DFT results

CuMg17(CN2)18 in No. 12 by r2SCAN meta-GGA → ρ 2.55 g/cc, E_hull (compound itself excluded from the hull) 21 meV per atom, cohesive energy of the solid 5.45 eV/atom
CuCo2O4 in No. 2 by r2SCAN+U → largest local moment 0.64 μ_B, magnetization 0.00 T, energy of the lowest non-ferromagnetic order relative to the ferromagnetic state -36 meV per magnetic atom
ScTi2N in No. 65 by anisotropic Eliashberg theory in r2SCAN → anisotropic Eliashberg Tc (r2SCAN) 0.8 K
CuNiF8 in No. 15 by r2SCAN meta-GGA → E_form -1.4 eV/atom
GeTeS in No. 9 by r2SCAN+rVV10 → ρ 4.40 g/cc, E_hull (compound itself excluded from the hull) 39 meV per atom, cohesive energy of the solid 3.40 eV/atom; vs observed: GeTeS (α): density = 5.1 g/cm³
Co2ZrSe3 in No. 11 by r2SCAN+rVV10 → mean atomic volume 21 Å³ per atom
AgZrO3 in No. 139 by r2SCAN meta-GGA → ρ 6.71 g/cc, E_hull (compound itself excluded from the hull) 299 meV per atom, cohesive energy of the solid 5.43 eV/atom, N(EF) 0.31 per eV per atom
Cu3Si3B2 in P-1 by r2SCAN meta-GGA → ρ 4.70 g/cc, E_hull (compound itself excluded from the hull) 124 meV per atom, cohesive energy of the solid 4.69 eV/atom, N(EF) 0.18 per eV per atom
TiVO4 in No. 4, bands: r2scan, kelvin: 600 by r2SCAN+DMFT on the frontier bands at 600 K, paramagnetic → persistent local magnetic moment (frontier-band DMFT) 1 μ_B
Cu2CoScO5 in Pc by r2SCAN+U → largest local moment 2.55 μ_B, magnetization 0.00 T, energy of the lowest non-ferromagnetic order relative to the ferromagnetic state -6 meV per magnetic atom
Co9Si4B2(110) surface in No. 121 by r2SCAN meta-GGA → surface energy 2.4 J/m²
MgAu3Al5 in Imm2 by GGA-PBEsol → incompressibility 103 GPa
Y2AlO4 in No. 139 by r2SCAN meta-GGA → incompressibility 187 GPa
CaAl2O4-II(100) surface, differently terminated by r2SCAN meta-GGA → surface energy 1.4 J/m²
Nb2W6Mn(01-16) surface in No. 164 by r2SCAN meta-GGA → E_vac − EF 4.1 eV
CoNi2Zn2P2S2 in P3m1 by r2SCAN+rVV10 (remark: the magnetic order is undecided) → largest local moment 0.60 μ_B, magnetization 0.00 T, magnitude of the spin polarization at the Fermi level 0.00 %, energy of the lowest non-ferromagnetic order relative to the ferromagnetic state -3 meV per magnetic atom